Task: estimate the HSE06 result for monoclinic AlBH3NaO10P2 (C2/c).
Answer: computed smallest valence-to-conduction band separation at the same k-point 8.01 eV and computed SOC-corrected band gap 8.01 eV

Q: What does r2SCAN+U+rVV10 give for trigonal Br6CsMnSm (P312) (remark: 4f levels left out)?
A: The computed smallest valence-to-conduction band separation at the same k-point is 3.98 eV.

Task: estimate the HSE06 result for Rb2Ni(SO4)2·6H2O (P21/c).
Answer: computed smallest valence-to-conduction band separation at the same k-point 6.53 eV

Task: estimate the HSE06 result for monoclinic Ca2Cu2S5Th (C2/m).
Answer: computed smallest valence-to-conduction band separation at the same k-point 1.90 eV, computed SOC-corrected band gap 1.72 eV and computed smallest same-k valence-to-conduction gap with SOC 1.90 eV